{"compound": "tetragonal ScNb2C2N", "space_group": "I4/mmm, No. 139", "system": "spin-orbit: if heavy", "method": "r2SCAN", "logarithmic mean energy of the phonons that couple in r2SCAN, with any correction for spin-orbit coupling [meV]": 28.8, "London penetration depth without defects in r2SCAN, with any correction for spin-orbit coupling [nm]": 48, "coherence length without defects in r2SCAN, with any correction for spin-orbit coupling [nm]": 75, "spread of the superconducting gap over the Fermi surface in r2SCAN, with any correction for spin-orbit coupling [%]": 38, "product of λ and the phonons' mean square energy in r2SCAN, with any correction for spin-orbit coupling [meV²]": 1140}
{"compound": "VOs3B8", "space_group": "P63/mmc", "method": "phonons alone in PBEsol, at 300 K", "mean free path of electrons at 300 K [nm]": 14.8}
{"compound": "trigonal zinc chloride (ZnCl2)", "space_group": "P-3m1, No. 164", "method": "HSE06+D3", "net magnetic moment [μB/atom]": 0.0}
{"compound": "rhombohedral rubidium scandium sulfide (RbScS2)", "space_group": "R-3m, No. 166", "method": "HSE06", "calculated least direct gap [eV]": 3.67, "calculated band gap with spin-orbit coupling [eV]": 2.78, "density [g/cm³]": 3.32, "energy above competing phases [meV/atom]": -36}
{"compound": "orthorhombic Cu3SiAsSe3", "space_group": "Pmn21, No. 31", "method": "r2SCAN", "formation energy [eV/atom]": -0.2}
{"compound": "tetragonal Hg2SnP2Se", "space_group": "I-4m2, No. 119", "method": "r2SCAN", "shear modulus [GPa]": 22, "Young's modulus [GPa]": 59}
{"compound": "tetragonal lanthanum tin oxide (La3SnO2)", "space_group": "I4/mmm, No. 139", "method": "r²SCAN+rVV10, from the optical spectrum", "plasma energy of the free electrons [eV]": 3.16}
{"compound": "KNaAu2O4", "space_group": "C2/m", "system": "temperature: 300", "method": "Boltzmann equation in the hybrid HSE06", "mean lattice thermal conductivity at 300 K by the Boltzmann equation in HSE06 [W/(m K)]": 9.17, "lattice thermal conductivity in HSE06 at 300 K in the worst direction [W/(m K)]": 1.22, "ratio of the lattice thermal conductivity in HSE06 at 300 K in the best direction to that in the worst": 19.4, "mean width of the phonons, as a share of their frequency, in HSE06 at 300 K [%]": 3.9, "share of the lattice thermal conductivity that is tunnelling between modes at 300 K by the Boltzmann equation in HSE06 [%]": 2.75}